Calculated properties

low quartz (silicon dioxide), Y incorporated on the Si sublattice (Y_Si), charge +1, spin 1, about C1 symmetry, nucleus: Y with 7 O at 1.99 to 2.74 Å, part of the defect, 3.24 Å from the atom with the most spin by HSE06 (remark: a lower, rearranged state exists; the isotropic part lacks core polarization) => ⁸⁹Y hyperfine A-tensor eigenvalue of smallest magnitude 2.97 MHz, intermediate-magnitude principal value of the ⁸⁹Y hyperfine tensor 3.17 MHz, largest-magnitude principal value of the ⁸⁹Y hyperfine tensor 3.27 MHz
monoclinic HfO2 [P21/c], B on O's site, on the 4e site with 3 Hf + 1 O neighbours at a mean 2.19 Å by r2SCAN with HSE06 band edges (remark: such peaks were too low in GaN) => peak emission energy Eem for electron capture at charge +4 (if radiative) 1.21 eV
amorphous In-Ga-Zn-O (In:Ga:Zn = 3:1:1), Zn atom (bonded to 4 O; 2.85 Å from the defect) at interstitial H (charge +1; as a hydroxyl; nearest metals Ga at 2.4 Å, Zn at 2.7 Å, Zn at 2.8 Å, Zn at 2.9 Å and Ga at 3.0 Å) by r²SCAN (remark: not checked against measurements; a learned potential made the glass; without the cell's charged background, about 0.2 eV higher per unit of positive charge; with the core hole its sign may differ) => Zn 1s XPS binding energy shift (initial-state approximation) referenced to the mean of all Zn sites in the defect-free film 0.42 eV, initial-state ΔBE(Zn 1s) vs. the same atom without the defect 0.25 eV
gas-phase ion-pair dissociation e⁻ + ZrF4(PH3) → ZrF3(PH3)⁺ + F⁻ + e⁻ by r2SCAN-D4//ωB97X-D3(BJ) (remark: not checked against measurements) => thermodynamic energy threshold E_thr at 0 K 9.59 eV
bare Cu(111), reaction HfCp(NMe2)3 → C11H22HfN3* + H* (by C-H scission; HfCp(NMe2)3 = (cyclopentadienyl)tris(dimethylamido)hafnium) at a full inhibitor layer of ethanol (bound by EtOH → C2H5O* + ½ H2; 4.7 per nm²), 1.48 nm² cell, gas at 10 Pa by transition-state theory on rev-vdW-DF2//r2SCAN+rVV10 (remark: not checked against measurements; a product has no bond to the surface, and might desorb; the inhibitors move aside, over an unknown barrier; with estimated vibrations) => lg(k_rev/s⁻¹), T = 250 °C 11.3
wz-AlN:Ca,Zr with 4.17% Ca and 4.17% Zr as percentages of all cation sites, zero pressure, one Al44Ca2Zr2N48 SQS by HSE06 (remark: the same calculation in r2SCAN+rVV10 missed its lab check) => squared thickness-mode coupling factor k_t² 9.4 %
the coincidence interface of Al3Sc(111) with Ti-terminated TiN(111), matched at 1:4 surface cells, rotated by 0°, TiN strained by -3.4% and -3.4% by r2SCAN+rVV10 (remark: the same calculation in r2SCAN missed its lab check; an idealized interface; the partner is strained, as a thick film wouldn't be) => interfacial work of adhesion 4.38 J m-2
gaseous PbBr2, name: lead dibromide by ωB97X-D3(BJ) => Pb–Br interatomic distance (central atom to ligand) 2.573 Å, Br–Pb–Br valence angle 99 °
a-InGaZnO (In:Ga:Zn = 1:2:1) with one O atom replaced by F, fourfold oxygen site, bonds before substitution 1.95 and 1.98 Å to Ga, 2.03 Å to Zn and 2.16 Å to In, εF at the CBM, ½F2 and ½O2 as references by HSE06 (remark: a learned potential made the glass; not checked against measurements; one site in one model; the ion has left its site, so it's more like an interstitial near a neutral vacancy) => formation energy at charge -1 0.67 eV
solid Zn(C9H12N2)(acac)2 (C9H12N2 has SMILES c1cc(N2CCCC2)ccn1), molecular crystal, space group Fdd2, 2 formula units per primitive cell by rev-vdW-DF2 (remark: this method missed its lab check on differences between like compounds; this functional's sublimation energies depend on the pseudopotentials) => magnitude of the static lattice energy (vibrations neglected) 202.4 kJ mol⁻¹, sublimation enthalpy at 298 K from the static energy with a −2RT correction 197.4 kJ mol⁻¹, cohesive energy of the crystal relative to unrelaxed molecules 213.1 kJ mol⁻¹, single-molecule energy change on optimisation in vacuo from the solid-state geometry -10.7 kJ mol⁻¹
Si(110) with a single hydrogen atom chemisorbed on each first-layer silicon atom, etch step (*Si)(*SiH)2SiBr + HF(g) → (*Si)(*SiH)SiBrF + *SiH2 (HF breaking the Si-Si chain bond), simulation box with 1.25 nm² in-plane area by HSE06-D3(BJ)//r2SCAN+rVV10 with a CCSD(T) cluster correction (remark: not checked against measurements) => energy of adsorption before reaction (negative = favourable) -0.18 eV, reaction energy ΔEr (product relative to isolated reactants) 0.42 eV
amorphous In-Ga-Zn-O (In:Ga:Zn = 1:1:2), Zn atom (bonded to 4 O; 3.69 Å from the defect) at an O vacancy (charge 0; the missing O was bonded to 2 Ga and 1 Zn; nearest metals Ga at 1.5 Å, Ga at 1.8 Å, Ga at 3.2 Å, Zn at 3.3 Å and Zn at 3.4 Å) by LAK on r2SCAN geometries (remark: such values missed their lab check; a learned potential made the glass; includes a lasting rearrangement of the glass) => ⁶⁷Zn quadrupole coupling C_Q (eQV_zz/h) -18.3 MHz
gas-phase dissociation Zn(tBu)2 → Zn(tBu) + tBu by ωB97M-V//ωB97X-D3(BJ) (remark: not checked against measurements) => D_0 2.38 eV
amorphous Si3N4 with surface densities of 4.3 NH2 and 4.3 NH per nm², reaction N-H* + Ru(tmm)(CO)3 → N-Ru(CO)3(tmm·H)* (Ru(tmm)(CO)3 = tricarbonyl(trimethylenemethane)ruthenium) at a full inhibitor layer of benzotriazole (bound by benzotriazole + NH2* → C6H4N3* + NH3; 3.4 per nm²), less one molecule per cell,, 1.16 nm² of surface per supercell by HSE06-D3(BJ)//r2SCAN+rVV10 (remark: not checked against measurements; from a constrained structure, not a true saddle; its edge-sharing tetrahedra may be unusually reactive; one patch of a glass that a learned potential made; the slab has a lower form; the true top may be higher) => apparent barrier (transition state vs. separated reactants) 0.75 eV, barrier height measured from the adsorbed state 1.50 eV, TS energy on the inhibited surface relative to that on the uninhibited surface, each at its best site 0.40 eV
O-site N dopant in a-InGaZnO4, at an O site originally bonded to Ga at 1.93 Å, Zn at 1.95 Å, Ga at 1.97 Å, Fermi level at the conduction band minimum, against ½N2 and ½O2 by HISS (remark: a learned potential made the glass; not checked against measurements, and a related check on crystals missed; a single hole may be bound too weakly; one site in one model) => formation energy at charge 0 4.49 eV
homogeneous gas reaction in which PtCl2(CO)2 and SiH2Cl2 swap ligands to yield PtHCl(CO)2 and SiHCl3 by PBE0-D3(BJ)//ωB97X-D3(BJ) (remark: not checked against measurements) => enthalpy of the singlet transition state relative to the separated reactants at 298 K 93.5 kJ mol⁻¹
aqueous conversion of [Ta(O2)3(H2O)2]⁻ (distorted dodecahedral, singlet, ligand bound by 6 O) to [Ta(H2O2)(O2)2(OH)2]⁻ (pentagonal bipyramidal, singlet, ligand bound by 4 O and 1 OH, protonated at O and coordinated O), balanced by liquid water; ligand, in any protonation state: peroxide by ωB97M-V/SMD//B3LYP-D4 with no outer waters (remark: not checked against measurements) => standard ΔG at 25 °C 7.5 kJ mol⁻¹
P at the Σ3 (111)[1-10] symmetric tilt grain boundary in bcc W, interstitial, 5.75 solute atoms per nm² by r2SCAN + Landauer transport (remark: this method missed its lab check on pure metals' clean boundaries; the solute changed the boundary's structure; the functionals differ widely on the added resistance; may not be converged) => ΔγGB (specific resistance change from the clean GB) 0.26 fΩ m², area-specific resistance 1.72 fΩ m², mean probability of electron backscattering at the interface 59.3 %, area-normalised Landauer conductance, G/A 0.3439 ×10¹⁵ S/m²
the gas-phase reaction Hf(MeCp)2Me(OMe) → Hf(MeCp)2Me + OMe by ωB97M(2)//PBE0-D3(BJ) (remark: not checked against measurements) => bond strength as the dissociation enthalpy at T = 298 K 452.1 kJ mol⁻¹
gaseous CoCp(CO)(PH3), name: carbonyl(cyclopentadienyl)(phosphine)cobalt by ωB97M-V//ωB97X-D3(BJ) (remark: not checked against measurements; the double hybrid and the other functionals disagree; spin-contaminated) => EA (adiabatic) 0.32 eV
fcc iridium(111) electrodes sandwiching roughly 10 Å of melt-quenched W2N, lowest-energy configuration among 3 small samples, ordered bottom → top, parallel close-packed directions, leads aligned to each other by RPBE (remark: the same calculation in r2SCAN missed its lab check; a learned potential made the glass) => W_sep (rigid) at the weakest rigid cut 3.28 J m-2, relaxed W_sep at the weakest rigid cut 3.14 J m-2, rigid W_sep between the lower Ir and the W2N 5.69 J m-2, rigid W_sep of the interface between W2N and upper Ir 5.86 J m-2
gaseous MoH2Cl2⁻, quartet, anion of: dichlorodihydridomolybdenum by ωB97M-V//ωB97X-D3(BJ) (remark: the doublet is spin-contaminated, so the true gap may differ much) => electronic energy difference E(doublet) − E(quartet) 0.54 eV
(11-22)[1-100] STGB in hcp Ru by r²SCAN (remark: not checked against measurements) => work of separation of the interface 6.07 J m-2
gaseous SiFClI⁻, singlet, anion of: chlorofluoroiodosilyl radical by ωB97X-D3(BJ) => E_ZPE 0.123 eV
dissociation of adsorbed SiFI into adsorbed SiI and F on the Co/Si-terminated CoSi(100) surface by optB88-vdW//rev-vdW-DF2 (remark: not checked against measurements) => ΔrE for separately adsorbed species 0.14 eV
gaseous GaH2(NHMe), name: dihydrido(methylamido)gallium by r2SCAN-D4//ωB97X-D3(BJ) (remark: not checked against measurements; the ion is at best metastable) => EA (adiabatic) 0.01 eV, anion vertical detachment energy 0.71 eV
wurtzite ZnO with Na on 4.17% of the cation sites and compensating vacancies on 2.08% of the O sites, stress-free, one quasi-random Zn46Na2O47 cell by HSE06 (remark: not checked against measurements) => cell length a 3.269 Å, unit-cell edge c 5.239 Å
step-free, uncovered LaSi2(100) surface (ThSi2 prototype), (1×1) slab by LAK + Boltzmann transport (remark: the same calculation in r2SCAN missed its lab check on pure metals; a lower electronic state was found but not used) => 1 − p, with p the Fuchs specularity parameter (0 for specular reflection) 0.471, resistivity size-effect coefficient per surface, Δρ × t, thick-film limit, average over current directions 13.36 μΩ cm nm, resistivity size-effect coefficient per surface, Δρ × t, thick-film limit, transport along [010] 8.63 μΩ cm nm, resistivity size-effect coefficient per surface, Δρ × t, thick-film limit, transport along [001] 18.10 μΩ cm nm, 1 - p, unrelaxed (0 for a specular surface) 0.537, surface-scattering contribution to the resistivity–thickness product per surface, thick-film limit, for fully diffuse scattering (p = 0) 28.38 μΩ cm nm
aqueous cleavage of the Zn-O bond of Zn(OH)(H2O)2-OGa(OH)2(H2O) (a cluster model of an oxide of In, Ga, Zn or Sn, such as IGZO or ITO) by oxalic acid, explicit solvation by 3 further H2O, 1 mol dm⁻³ etchant, mechanism in which the metal first coordinates the new ligand by r2SCAN-D4/SMD//B3LYP-D4 (remark: this method missed its lab check; the metal has fewer neighbors than in many solids, so may react far more easily than its film; the metal may hold too few waters; ωB97M-V's barriers on metals are below measured ones; forms with a further bridge, which can be much lower, were left out) => overall free-energy barrier ΔG‡ (25 °C, largest climb from the reactants or any earlier minimum) 26.9 kJ mol⁻¹, log10 of the per-bond transition state theory rate in s⁻¹ at 25 °C in 1 M etchant 8.1
gaseous Mo(OMe)3, name: trimethoxomolybdenum by ωB97X-D3(BJ) => Mo–O interatomic distance (central atom to ligand) 1.891 Å, O–Mo–O valence angle 120 °
gaseous SiMe2(SiMe3), name: dimethyl(trimethylsilyl)silicon by binary-encounter-Bethe (BEB) theory on Hartree-Fock orbitals with an ωB97M-V threshold (remark: not checked against measurements) => total cross section for ionization by electron impact at 8 eV 0.325 Å², total cross section for ionization by electron impact at 10 eV 0.823 Å², total cross section for ionization by electron impact at 12 eV 1.60 Å², total cross section for ionization by electron impact at 15 eV 3.47 Å², total cross section for ionization by electron impact at 20 eV 8.65 Å², total cross section for ionization by electron impact at 30 eV 15.7 Å²
self-trapped holes (a peroxide at charge +2) in amorphous Ga-Zn oxide (Ga:Zn = 1:2), on atoms within a few Å of an O site at the top of the valence band, originally bonded to Ga at 1.82 Å, Zn at 1.90 Å, Zn at 1.92 Å by HSE06 (relaxed in HSE06) (remark: a learned potential made the glass; not checked against measurements, and a related check on crystals missed; one site in one model) => E_CBM - E(2+/0) 1.92 eV, E_CBM - E(2+/1+) 1.49 eV, E_CBM - E(1+/0) 2.34 eV, E(2+/0) - E_VBM 0.87 eV, E(2+/1+) - E_VBM 1.30 eV, E(1+/0) - E_VBM 0.45 eV